Computed values

When orthorhombic ordered HgGa1.5Al0.5In in Immm is calculated with SevenNet-l3i5 (machine-learned potential), the frequency of the lowest Γ-point optical mode (negative values denote imaginary frequencies) is -56.96 cm-1.
We ran HSE06 on tetragonal Ag1 Al3 In4 in P4/mmm and found that its frequency of the lowest Γ-point optical mode (negative values denote imaginary frequencies) is 23.58 cm-1.
When cubic Hg1 K1 Rb1 Te1 in F-43m is calculated with optB88-vdW, the frequency of the lowest Γ-point optical mode (negative values denote imaginary frequencies) is 50.41 cm-1.
When PbCu2O2 in I41/amd is calculated with MACE-MPA-0 (machine-learned potential), the frequency of the lowest Γ-point optical mode (negative values denote imaginary frequencies) is -166.8 cm-1.
When tetragonal Bi1 Ni1 Pt6 in P4/mmm is calculated with HSE06 (remark: doubtful: the run may have ended in a false, metastable or unconverged electronic or spin state), the frequency of the lowest Γ-point optical mode (negative values denote imaginary frequencies) is -163.2 cm-1.
We ran PET-OMat-S (machine-learned potential) on orthorhombic Re1 S4 Sn1 in Pmma and found that its frequency of the lowest Γ-point optical mode (negative values denote imaginary frequencies) is 34.71 cm-1.
When orthorhombic Ge11 Sn1 in C222 is calculated with GFN1-xTB (tight binding), the frequency of the lowest Γ-point optical mode (negative values denote imaginary frequencies) is 50.68 cm-1.
When rhombohedral C3 Ga2 Mo5 in R-3m is calculated with PET-OMat-S (machine-learned potential), the frequency of the lowest Γ-point optical mode (negative values denote imaginary frequencies) is 64.84 cm-1.
We ran PBEsol on Nb3Hf2Ta3C8 in P2/m and found that its frequency of the lowest Γ-point optical mode (negative values denote imaginary frequencies) is 101.7 cm-1.
We ran MACE-MPA-0 (machine-learned potential) on potarite (PdHg) in P4/mmm (+1.5% shear strain between [100] and [001]) and found that its frequency of the lowest Γ-point optical mode (negative values denote imaginary frequencies) is 109.6 cm-1.
When trigonal S1 Te5 Zn6 in P3m1 is calculated with PET-OMat-S (machine-learned potential), the frequency of the lowest Γ-point optical mode (negative values denote imaginary frequencies) is 24.88 cm-1.
When rhombohedral ordered In0.125Sc0.875N in R-3m is calculated with SevenNet-0 (machine-learned potential), the frequency of the lowest Γ-point optical mode (negative values denote imaginary frequencies) is 62.31 cm-1.
When monoclinic Al3 Co2 Fe7 in Cm is calculated with PET-OMat-S (machine-learned potential), the frequency of the lowest Γ-point optical mode (negative values denote imaginary frequencies) is 75.52 cm-1.
When tetragonal Au1 Pd4 in I4/mmm is calculated with PBEsol, the frequency of the lowest Γ-point optical mode (negative values denote imaginary frequencies) is 72.44 cm-1.
We ran PBEsol on tetragonal As1 Ba1 Cu1 F1 in P4/nmm and found that its frequency of the lowest Γ-point optical mode (negative values denote imaginary frequencies) is 37.55 cm-1.
When MgTiAg4 in Cmmm is calculated with HSE12, the frequency of the lowest Γ-point optical mode (negative values denote imaginary frequencies) is 31.62 cm-1.
When Y2PtZn in P4/mmm is calculated with HSE06, the frequency of the lowest Γ-point optical mode (negative values denote imaginary frequencies) is 82.04 cm-1.
When V4Zr in I4/m is calculated with PET-OMat-S (machine-learned potential), the frequency of the lowest Γ-point optical mode (negative values denote imaginary frequencies) is 105.2 cm-1.
When rhombohedral Bi1 In2 Se1 in R-3m is calculated with PBEsol, the frequency of the lowest Γ-point optical mode (negative values denote imaginary frequencies) is 79.12 cm-1.
When monoclinic Au1 Ge2 Pd8 in C2/m is calculated with MACE-MPA-0 (machine-learned potential), the frequency of the lowest Γ-point optical mode (negative values denote imaginary frequencies) is 58.02 cm-1.
We ran PBEsol on orthorhombic Cu1 O2 P1 Pt1 in Cmc2_1 and found that its frequency of the lowest Γ-point optical mode (negative values denote imaginary frequencies) is 62.14 cm-1.
When tetragonal Cl1 H1 Tl2 in P4/mmm is calculated with LDA, the frequency of the lowest Γ-point optical mode (negative values denote imaginary frequencies) is -459.8 cm-1.
When tetragonal ordered GeS0.5Se0.5 in P4/mmm is calculated with PET-OMAD-S (machine-learned potential), the frequency of the lowest Γ-point optical mode (negative values denote imaginary frequencies) is -117.7 cm-1.
When triclinic Ag1 I6 Na1 in P-1 is calculated with PBEsol, the frequency of the lowest Γ-point optical mode (negative values denote imaginary frequencies) is 13.16 cm-1.